* substrate-free HfO2 film 8 cation layers thick, cut parallel to the (110) plane of the monoclinic P21/c crystal, peroxo groups on both surfaces from 1 additional O per 38 Å² on each: LDA on r2SCAN+rVV10 geometries (remark: not checked against measurements) surface energy (mean of both faces, relative to the crystal and free O2 at 0 K) 1.62 J/m², energy relative to the bulk monoclinic (P21/c) phase and free O2 at 0 K 480.1 meV per cation, energy change from the bare film (per O added as a peroxide, taking up O2, negative if favorable) -0.223 eV, magnitude of the difference between its faces' vacuum levels 0.00 eV
* substrate-free ZrO2 film 8 cation layers thick, cut parallel to the (011) plane of the monoclinic P21/c crystal, NH-for-O exchange at a coverage of 3 per 38 Å² on each surface: HSE06 on r2SCAN+rVV10 geometries (remark: not checked against measurements) surface energy (mean of both faces, relative to the crystal and free NH3 and H2O at 0 K) 2.67 J/m², energy relative to the bulk monoclinic (P21/c) phase and free NH3 and H2O at 0 K 790.1 meV per cation, energy change from the bare film (per O replaced by NH, taking up NH3 and giving off H2O, negative if favorable) 0.934 eV
* substrate-free Hf0.5Zr0.5O2 film 6 cation layers thick, cut parallel to the (001) plane of the monoclinic P21/c crystal, alternating Hf and Zr planes, 1 O replaced by NH per 27 Å² cell on each surface: PBEsol on r2SCAN+rVV10 geometries (remark: not checked against measurements) surface energy (mean of both faces, relative to the crystal and free NH3 and H2O at 0 K) 2.24 J/m², energy relative to the bulk monoclinic (P21/c) phase and free NH3 and H2O at 0 K 621.2 meV per cation, energy of the crystal that it was cut from relative to the bulk monoclinic (P21/c) phase 0.1 meV per cation, energy change from the bare film (per O replaced by NH, taking up NH3 and giving off H2O, negative if favorable) 1.037 eV